Calculated properties

orthorhombic KTlHgSe2 in Pccm by r2SCAN+rVV10 shifted to the HSE06 gap → RI at 589 nm (along a) 2.32, n_b(589 nm) 2.32, refractive index n in the crystallographic c direction at λ = 589 nm 2.21
RbPrHP3O10 in P-1 by r²SCAN → phosphorus 3p occupation number per atom 1.1, occupied P 3p band centre relative to the VBM -5.20 eV, oxygen 2p occupation number per atom 5.0, occupied O 2p band centre relative to the VBM -2.61 eV
monoclinic Cs2TaNiSe4 in C2/c by r2SCAN+rVV10 → onset of opposite-spin states below the top of the valence band 0.31 eV, opposite-spin conduction band edge above the CBM 1.05 eV
Ca6Al3Si8N18 in P1 by r²SCAN → bulk modulus divided by modulus of rigidity 1.78, longitudinal speed of sound 9.47 km s⁻¹, transverse sound velocity 5.36 km s⁻¹, Debye sound velocity v_D 5.96 km s⁻¹, Debye temperature T_D 779 K, minimum lattice thermal conductivity κ_min 2.2 W m⁻¹ K⁻¹